Calculated properties

We ran r2SCAN+rVV10 on 6L MoS2 with layer sequence AbA–BcB–AbA–CaC–BcB–CaC (bottom to top) (site order: bottom to top, uppercase = anion) (remark: not checked against measurements) and found that its V_5 − V_4 (mean electrostatic potential at each layer's atoms, layers numbered from the bottom) is 55.1 mV, its 2D electron density gained by layer 5 from layer 4 beneath it is -1.78 ×10¹² cm⁻², its V_6 − V_5 (mean electrostatic potential at each layer's atoms, layers numbered from the bottom) is -61.5 mV and its 2D electron density gained by layer 6 from layer 5 beneath it is 1.80 ×10¹² cm⁻².